Computed values

Formula	Symmetry	Theory	Remark	Excess enthalpy over a mechanical mixture of I4/mmm Zr$_2$ZnIn and I4/mmm Zr$_2$ZnGa [meV/atom]
Zr8Zn4InGa3	Immm	r2SCAN	doubtful: it includes the strain energy of another functional's geometry	3.304
Zr$_4$Zn$_2$InGa	Cmmm	SOGGA	doubtful: it includes the strain energy of another functional's geometry	9.519